DFT results

Ti substituting for Ni at the Σ11 (113)[1-10] symmetric tilt grain boundary in fluorite NiSi2, most stable site, one solute atom per 0.72 nm² by r²SCAN → shortest Ti-Si distance from the solute 2.43 Å, shortest Ti-Ni distance from the solute 3.08 Å, Bader charge of the Ti solute 1.22 e, Voronoi volume of the Ti solute 15.4 Å³